Computed values

TaO₂I in Cm, no. 8
functional: r2SCAN+rVV10
magnetic moment: 0.0 μB/atom

Rb₂PtC₂ in P3̄m1, no. 164
functional: r2SCAN+rVV10
density: 5.05 g/cm³
cohesive energy: 4.77 eV/atom